Computed values

HI* → H* + I* on I-precovered Ir(111) (5.8 I atoms/nm²), cell cross-section 1.03 nm^2 / harmonic transition-state theory on r2SCAN+rVV10//rev-vdW-DF2 (remark: the same calculation in rev-vdW-DF2 missed its lab check on clean surfaces' barriers; any barrier to entering the layer is left out) / log10 of the reactive sticking probability at 300 °C, assuming no blocking by the layer: 0.0
freestanding 1L h-BN, one impact of a neutral 5 eV F atom, impinging along the normal, aimed 0.1 Å from the highest B, with the line 0.10 Å from an B atom and 1.38 Å from an N atom at the top, surface at 0 K, depths below the host's highest atom (above it negative) / r2SCAN molecular dynamics (remark: one trajectory, not a mean) / instantaneous slab kinetic energy (t = 1.2 fs): 0.00 eV / instantaneous slab kinetic energy (t = 9.7 fs): 0.02 eV / instantaneous slab kinetic energy (t = 18 fs): 0.17 eV / instantaneous slab kinetic energy (t = 26.5 fs): 0.91 eV / instantaneous slab kinetic energy (t = 32.4 fs): 4.12 eV / instantaneous slab kinetic energy (t = 54.7 fs): 2.29 eV
α-quartz silicon dioxide, Mg_Si-P_Si associate, net magnetization 1 μB (q = -2), 0 μB (q = -3) / r2SCAN meta-GGA (remark: one charge is never the lowest (negative U); the pair isn't bound at some charges; an unsure charge correction; such energies were too low in their lab check) / vertical photoionisation energy for electron release from charge state -3: 3.50 eV / vertical transition energy for radiative hole capture, initial charge state -3: 3.11 eV
gaseous SnOBr2, name: dibromooxotin / G0W0@ωB97X-D3(BJ)//ωB97X-D3(BJ) / negative of the energy of occupied level 1 relative to vacuum, counted from the highest, degenerate levels grouped: 10.4 eV
an In vacancy near the interface of HfO2 on In-terminated InAs(001), 1.0 Å into the InAs from interface 2, the lower cation-terminated (001) face of InAs against HfO2, at a site bonded to 2 As + 2 O / HSE06 hybrid DFT (remark: one site in one model; one charge is only metastable; the defect moves or rebonds away from this site; this method missed its lab check) / vertical trap level above E_V of InAs, charge state +2 → +3: -0.06 eV / relaxation energy after the vertical transition from charge +2 to +3: 0.60 eV / configuration coordinate displacement ΔQ for the +3/+2 transition: 8.9 amu^½ Å
cubic BN (F-43m) doped with Si on 3.12% of the N sites (2.7×10²¹ cm⁻³), neutral dopants in a periodic supercell, lattice constants fixed at the undoped r2SCAN values, 3m site symmetry, without SOC / HSE06 on r2SCAN geometries (remark: not checked against measurements; another form is close in energy, and other methods may prefer it) / energy of the lowest majority-spin VBM-derived level relative to the undoped VBM: -0.503 eV / spectral weight w of the lowest-lying sublevel of the majority-spin valence-band edge: 21 % / doping-induced shift of the second-lowest level of the split valence band edge (majority spin): -0.444 eV / majority-spin spectral weight carried by the second-lowest level arising from the splitting of the valence band maximum (VBM): 48 % / shift on doping of the third-lowest level into which the valence band edge splits, majority spin: 1.441 eV / percentage spectral weight of the third-lowest split VBM level, majority-spin channel: 11 %
a bilayer of SnSSe (Se-Sn-S from the bottom) on PtSe2 sliding from AbC AbC to AbC BcA stacking, sites lettered from the bottom, anions in capitals, strained to a common lattice / rev-vdW-DF2 (remark: not checked against measurements; sensitive to the choice of valence shells) / interlayer binding energy (in AbC BcA stacking): 20.43 meV/Å² / sliding barrier relative to AbC BcA stacking: 25.76 meV per unit cell / sliding barrier per area (out of AbC BcA stacking): 2.134 meV/Å² / sliding barrier starting from the AbC AbC stacking configuration: 22.48 meV per unit cell / peak interlayer shear stress (out of AbC BcA stacking): 479 MPa
an O vacancy near the interface of Al2O3 on 4H-SiC(0001), 5.4 Å into the amorphous Al2O3 from interface 1, the Si face, (0001), of 4H-SiC against Al2O3, total charge +1, reaction: H in the O vacancy → the vacancy + H on a nearby anion / r2SCAN + transition-state theory with a kT/h prefactor (remark: one path at one site in one model; not checked against measurements) / lg(k_f/s⁻¹), ZPE-corrected, at 125 °C: -15.4 / lg(k_f/s⁻¹), ZPE-corrected, at 400 °C: -3.6
splitting of surface-bound Co(CH2CHCH2)(CO)3 into surface-bound Co(CH2CHCH)(CO)3 and H on the Co/Si-terminated (100) face of CoSi already carrying 3.8 CO adsorbates per square nanometer, cell cross-section 1.56 nm^2 / rev-vdW-DF2 (remark: this method missed its lab check on clean surfaces' barriers) / activation energy from the adsorbed reactant: 1.11 eV / reverse reaction barrier with respect to separately adsorbed products: 1.25 eV / saddle-point energy with respect to the gaseous reactant: -1.09 eV
(2×2)-O/Ru(0001), 0.25 ML in hcp hollow sites, band of the C-H stretch of CH3 bonded to C (the lower in wavenumber of 2 such; one mode per cell) at the reacting site after the step ZnEt2 → ZnEt* + Et*, supercell cross-section 1.0 nm² / DFT (PBEsol) (remark: such values missed their lab check in r2SCAN+rVV10; the product may have lower forms) / vibrational frequency in the harmonic approximation: 2429 cm⁻¹
reaction Mo(CH2CHCH2)Cp(CO)2* → Mo(CH2CHCH)Cp(CO)2* + H* on Mo(110) precovered with 11.4 O per nm², cell cross-section 1.75 nm^2 / harmonic transition-state theory on optB88-vdW//rev-vdW-DF2 (remark: the same calculation in rev-vdW-DF2 missed its lab check on clean surfaces' barriers; the layer rearranges into a higher form than its reference, and a lower one may exist; the layer has a lower arrangement that the search missed; may be too fast, as any rise to the separated fragments isn't counted) / log10 of the forward rate constant in s⁻¹ at 200 °C: 9.9 / log10 of the forward rate constant in s⁻¹ at 300 °C: 10.4 / log10 of the forward rate constant in s⁻¹ at 400 °C: 10.8
zinc-blende gallium(III) phosphide (F-43m), O_P-O_P associate, charge -2, C1 symmetry, local vibrational mode: the 2nd highest of 5, shared by the defect's O and O / HSE06 at r2SCAN's lattice (remark: the cell may be too small) / ω_harm (64-site cell, 1 k-point): 505 cm⁻¹
amorphous-phase Si4O5N2, reaction Si-O + HBr → Si-Br + H-O of one molecule with one Si-O bond, pre-reaction complex at one representative 1.66 Å Si–O bond, attacked Si coordinated by 3 O and 1 N, leaving O by 2 Si, Si–O–Si angle 93° / r2SCAN+rVV10 (remark: a learned potential made the glass) / leaving-group distance d(Si–O_lg) at the attacked Si: 1.66 angstrom / interatomic distance from the attacked Si center to the Br of the reacting molecule: 3.23 angstrom / separation of the migrating hydrogen from the molecule-derived bromine: 1.44 angstrom / leaving O–transferred H separation: 2.91 angstrom
T-phase (P42/nmc) Hf0.5Zr0.5O2 (112) film with 8 layers of metal ions and vacuum on both sides, indices defined for lattice constants 3.6, 3.6, 5.2 Å, hafnium and zirconium occupying alternate planes, double-sided adsorption with 1 NH3 per side in a 37 Å² cell / r2SCAN+rVV10 (remark: not checked against measurements; it may have no barrier to the lower form; sensitive to the arrangement of H; only metastable) / cation interlayer distance d_7,8, counted from the higher-vacuum-level face: 1.660 angstrom
pristine monoclinic ZrO2(-111), C atom (bonded to H, 2 C and Zr; one of 5 alike) of intact adsorbed ZrCp(NMe2)3, θ = 0.75 nm⁻² / PBEsol ΔSCF on r2SCAN+rVV10 geometries (remark: not checked against measurements) / ΔE_B(C 1s) relative to C(H, 2 C, Zr) in gaseous ZrCp(NMe2)3: 0.26 eV
rhombohedral LAO, point defect W_La / HSE06 hybrid DFT (remark: spin-orbit coupling matters here, and is left out; less sure for a partly filled d or f shell; r2SCAN misplaces the host's 4f levels; the host's gap may be too narrow) / transition level (+/3+) above E_v: 2.53 eV / transition level (+/3+) below E_c: 2.95 eV / donor level (0/+) above E_v: 3.91 eV / donor level (0/+) below E_c: 1.57 eV / acceptor level (-/0) above E_v: 4.88 eV / acceptor level (-/0) below E_c: 0.60 eV